DFT results

At the GGA-PBEsol level, the (112̄0) surface plane of WCr₃Al₂C₂ (P3m1) (4.3 Å thick layer) shows a vacuum work function of 4.13 eV.
According to HSE, the (001) surface plane of manganese monoboride (MnB) (Cmcm) (17.6 Å thick layer) has a vacuum work function of 4.39 eV.
At the MS1 level, the (110) surface plane of BaSrPdAg (F4̄3m) (10.8 Å thick layer) shows a vacuum work function of 2.06 eV.
At the DFT-LDA level, the (100) surface plane of MgMnGe (P4/nmm) (3.8 Å thick layer) shows a vacuum work function of 4.02 eV.
According to HSE, the (110) surface plane of Sr₂MgAu (P4/mmm) (13.4 Å thick layer) has a vacuum work function of 2.60 eV.
At the HSE12s level, the (101̄0) surface plane of FeCo₅ (P3̄m1) (10.2 Å thick layer) (remark: doubtful: the cells may differ in a second way, such as a distortion that only some of them made, so their differences needn't come from the stated change) shows a vacuum work function of 4.32 eV.
According to GGA-PBEsol, the (100) surface of Nb2CN (Imm2) (6.0 Å film) has a vacuum work function of 4.02 eV.
At the SOGGA level, the (001) surface plane of YCoAl₂ (Cmcm) (10.5 Å thick layer) shows a vacuum work function of 3.97 eV.